DFT results

- SiBr$_3$I* → SiBr$_2$I* + Br* on the Si-terminated tetragonal WSi$_2$(112) surface: r2SCAN+rVV10//rev-vdW-DF2 (remark: the same calculation in rev-vdW-DF2 missed its lab check; an adsorbate has partly split; the barrier may be far too high, as the path may not begin at the reactant's lowest pose; the saddle is mainly another motion than the bond's breaking) activation barrier from the adsorbed reactant 0.72 eV
- fluorinated α-Al2O3(0001), with 15.3 F per nm², ligand transfer F* + CCl4 → Cl* + CFCl3, which hands Cl to a top Al atom (originally bonded to 3 O and 3 F), 1.37 nm² cell: HSE06-D3(BJ)//r2SCAN+rVV10 (remark: not checked against measurements) adsorption energy before reaction (negative if bound) -0.38 eV, reaction energy (from the separated reactants to the separated products, in the surface's lowest form found) 0.77 eV
- a-InGaZnO (In:Ga:Zn = 1:1:2), H atom (neighbours Zn at 1.66 Å (which has 3 O), Zn at 1.67 Å (3 O); nearest O at 2.69 and 2.73 Å) at an O vacancy holding one H (charge +1; as H on metal; the missing O was bonded to 1 Ga and 2 Zn; nearest metals Zn at 1.7 Å, Zn at 1.8 Å, Ga at 2.6 Å, Zn at 3.1 Å and Ga at 3.2 Å): HSE06 on r2SCAN geometries (remark: such values missed their lab check, which had only other elements; a learned potential made the glass) quadrupole coupling C_Q of ²H 0.064 MHz, field-gradient asymmetry η 0.47
- Os (P63/mmc), free-standing 1.08 nm thick (0001) film, 5 atomic layers, 300 K, current along [1-100]: PBEsol + non-self-consistent spin-orbit coupling on rescaled r2SCAN geometries (remark: not checked against measurements) ballistic conductance per width 20.9 G₀/nm, ballistic conductance per cross-sectional area 1.51 ×10¹⁵ S/m², ratio to the bulk's ballistic conductance per area 1.38, ratio to the bulk's conductivity (at the same constant relaxation time) 1.05
- 3C-silicon carbide, Al$_{C}$ center: r2SCAN with HSE06 band edges (remark: an unsure finite-size correction; this method missed its lab check) transition level above valence band (+4/+3) 0.39 eV, transition level below conduction band (+4/+3) 1.84 eV
- trititanium aluminide (Ti$_3$Al) (P6$_3$/mmc, #194), Ti randomly substituted for Al, 6.2 defects per 100 lattice sites, i.e. 25% of the Al sublattice: DFT-PBEsol density 4.47 g/cm³, volume change from the perfect crystal with as many sites (uncertain by 0.5 points or more) 1.0 %
- pyridine adsorbed on α-cristobalite SiO2(101) with 4.9 single silanols per nm², molecularly adsorbed at 0.61 per nm²: r2SCAN+rVV10 (remark: this method missed its lab check) adsorption energy (negative if bound) -0.88 eV
- molybdenum disilicide (MoSi$_2$), [1$\bar{1}$1] step on the (110) surface, C11b structure, unreconstructed, one layer high, from the vicinal (2 1 -1) surface with terraces 5.9 Å wide, lowest-energy edge termination in PBEsol at midway chemical potentials, whose least coordinated atom is Si with 5 neighbours, stoichiometric: r2SCAN+rVV10 on rescaled PBEsol geometries (remark: such dipoles came out smaller than the few measured ones) step dipole moment per period (positive if it lowers the work function) -0.298 D
- Sb-doped 4H-SiC (P6₃mc, 0.781% of Si sites substituted, 3.8×10²⁰ cm⁻³), r2SCAN cell dimensions of the dopant-free crystal, periodic neutral dopants, h site 4-fold coordinated by C, local point group 3m, spin-orbit effects excluded: TASK on r2SCAN geometries (remark: not checked against measurements; another form is close in energy, and other methods may prefer it) dopant scattering potential for electrons (rms matrix element times cell volume, between states 1.18 Å⁻¹ apart and 0.00 eV from the band edge) 3 eV Å³
- amorphous gallium zinc oxide with an atomic Ga:Zn ratio of 1:2, Ga atom (bonded to 4 O; 3.69 Å from the defect) at interstitial H (charge +1; as a hydroxyl; nearest metals Ga at 2.4 Å, Zn at 2.5 Å, Zn at 2.6 Å, Ga at 2.8 Å and Zn at 3.1 Å): HSE06 on r2SCAN geometries (remark: such values missed their lab check; a learned potential made the glass) quadrupole coupling C_Q of ⁷¹Ga 18.4 MHz
- a-HfO$_2$ (6.7 OH/nm²), Al atom (bonded to 3 Cl, and to O of the surface) of intact adsorbed AlCl3, areal coverage of 0.84 per square nanometer: PBEsol ΔSCF on r2SCAN+rVV10 geometries (remark: its lab check passed, but had no case like this; one small patch, and a learned potential made the glass; its calibration, in a metal, may not carry over; a bond of the surface opens) core-level Al 2p3/2 binding energy (from the vacuum level of the adsorbate-free surface, calibrated to one measured line) 79.25 eV
- polar orthorhombic (Pca21) ZrO2 with Gd on 3.12% of the cation sites and Nb on 3.12% of the cation sites, stress-free, one quasi-random Zr30GdNbO64 cell, single domain, axis 1 the long one and 3 along the polarization as counted from fluorite: DFT-PBEsol (remark: not checked against measurements) elastic constant C44 80 GPa, elastic constant C55 82 GPa, elastic constant C66 118 GPa
- o-ZrO$_2$ (Pca2₁, polar), (111) film, +1% biaxial strain, homogeneous switching via Pbcm with O crossing the cation planes: r2SCAN+rVV10 mean travel of the anions relative to the cations 0.719 Å, effective charge of an anion over its travel -2.03 e
- h-ZrRuP (P-62m), r2SCAN structure: r2SCAN+SOC product ρλ of resistivity and mean free path (constant mean free path, along a) 33.7 ×10⁻¹⁶ Ω m², product ρλ of resistivity and mean free path (constant mean free path, along c) 7.95 ×10⁻¹⁶ Ω m², product ρλ of resistivity and mean free path (constant mean free path, from the conductivity's mean over directions) 16.2 ×10⁻¹⁶ Ω m²
- Al(CH$_3$)F on the (110) surface of molybdenum: RPBE//rev-vdW-DF2 (remark: the same calculation in rev-vdW-DF2 missed its lab check; some starts fell apart, so it may be short-lived) formation energy (against Al(s), CH4(g), HF(g) and H2(g)) -1.49 eV
- uncovered (0001) face of ruthenium, C atom (bonded to H and 2 C; one of 2 alike) of intact adsorbed aniline, areal coverage of 0.99 per square nanometer: r2SCAN ΔSCF on r2SCAN+rVV10 geometries (remark: not checked against measurements) core-level C 1s binding-energy shift (relative to C bonded to H and 2 C in gaseous aniline, 1.39 and 1.39 Å from its heavy neighbours, after adding the adsorbate-free surface's work function) -0.37 eV, initial-state part of the C 1s shift (relative to C bonded to H and 2 C in gaseous aniline, 1.39 and 1.39 Å from its heavy neighbours, after adding the adsorbate-free surface's work function) 2.72 eV, final-state (screening) part of the C 1s shift (relative to C bonded to H and 2 C in gaseous aniline, 1.39 and 1.39 Å from its heavy neighbours, after adding the adsorbate-free surface's work function) -3.09 eV